Computed values

Q: What does DFT-r2SCAN give for LiPaAsO (P4/nmm)?
A: The absolute value of eQV_zz/h at the arsenic nucleus is 9.03 MHz, the highest zero-field quadrupole resonance frequency of the As nuclei is 4.52 MHz, the Vzz at the O nucleus is 0.42 ×10²¹ V/m², the ηQ(O) is 0.00, the absolute value of eQV_zz/h at the oxygen nucleus is 0.263 MHz and the highest zero-field quadrupole resonance frequency of the O nuclei is 0.079 MHz.

Task: estimate the r2SCAN+rVV10 result for K2TlAs (potassium thallium arsenide) (P2_1/m).
Answer: occupation n_3p per K atom 6.0, K 3p-band center vs. VBM (occupied states) -14.77 eV, occupation n_6s per Tl atom 1.6, Tl 6s-band center vs. VBM (occupied states) -5.88 eV, occupation n_6p per Tl atom 1.8 and occupation n_4s per As atom 1.7